| Formula | Space group | System | Method | Remark | Result |
|---|---|---|---|---|---|
| trigonal AgAuIn$_{3}$PtY$_{3}$ | P3 | neutral In self-interstitial (In$_\text{i}$), 27-atom cell | r²SCAN+SOC | - | mean density of states in a window of roughly ±0.4 eV centred on E$_{F}$ 0.328 states/eV per atom |
| CrGe | - | (10$\bar{1}$0)-cut slab, about 12 Å thick, with Pb for the outermost Ge | BEEF-vdW | doubtful | magnetization M 0.14 μB per atom |